DFT results

At the PBEsol on HSE06 geometries level, a complex of a P atom occupying a Si lattice site and a vanadium atom occupying a Si lattice site in 4H-SiC (4H polytype, charge 0, spin 1, on the quasi-cubic site of Si and the quasi-cubic site of Si, about C1 symmetry) shows a net spin on all the C atoms of 0.09 electrons, a net spin on all the P atoms of 0.02 electrons, a net spin on all the Si atoms of 0.20 electrons and a net spin on all the V atoms of 1.69 electrons.